Calculated properties

rhodochrosite (manganese(II) carbonate) (R$\bar{3}$c), -1% biaxial strain in the (10-10) plane
functional: r2SCAN
remark: doubtful
hole effective mass m$_{h}$* harmonically averaged over directions: 3.700 m_e

TaBiBa$_{2}$O$_{6}$ (R$\bar{3}$), +2% biaxial strain in the (0001) plane
functional: LDA
remark: doubtful
hole effective mass m$_{h}$* harmonically averaged over directions: 0.466 m_e

TaVO5 (Pm), at 4.5 GPa
functional: PBEsol
hole effective mass m$_{h}$* harmonically averaged over directions: 1.851 m_e

strontium metaantimonate (P$\bar{3}$1m), on the lattice of SrBi2O6
functional: PBEsol
hole effective mass m$_{h}$* harmonically averaged over directions: 3.720 m_e

ordered In$_{0.8}$Al$_{0.2}$N (C2/m)
functional: PBE+D3
remark: doubtful
hole effective mass m$_{h}$* harmonically averaged over directions: 0.507 m_e

Cs2ClBr (P4mm)
functional: AM05
remark: doubtful
hole effective mass m$_{h}$* harmonically averaged over directions: 1.880 m_e

SiGeN$_{2}$O (Cc), +1% uniaxial strain along [100]
functional: PBE
remark: doubtful
hole effective mass m$_{h}$* harmonically averaged over directions: 4.481 m_e

AlSc$_{3}$O$_{6}$ (R$\bar{3}$)
functional: LAK
remark: doubtful
hole effective mass m$_{h}$* harmonically averaged over directions: 2.819 m_e

TiSiO4 (Pmn21)
functional: PBE
hole effective mass m$_{h}$* harmonically averaged over directions: 1.734 m_e

SnSrS$_{3}$ (Pnma), +1.5% uniaxial strain along [100]
functional: PBEsol
hole effective mass m$_{h}$* harmonically averaged over directions: 0.810 m_e
elastic strain energy: 0.650 meV/atom
uniaxial normal stress (compression negative): 0.690 GPa

As2Se3, sheet, on the lattice of As2S3
functional: PBE
hole effective mass m$_{h}$* harmonically averaged over directions: 0.413 m_e

Pb3SnTi2O9 (Cm), +1% uniaxial strain along [010]
functional: LDA+U
remark: doubtful: the cell may not be fully relaxed
hole effective mass m$_{h}$* harmonically averaged over directions: 0.590 m_e